Computed values

Q: What does r2SCAN-D4//PBE0-D3(BJ) give for the gas-phase reaction TaH(OMe)4 → Ta(OMe)3 + MeOH (remark: not checked against measurements; the saddle lies below the separated products)?
A: The activation enthalpy at 298 K (one step) is 231.8 kJ/mol.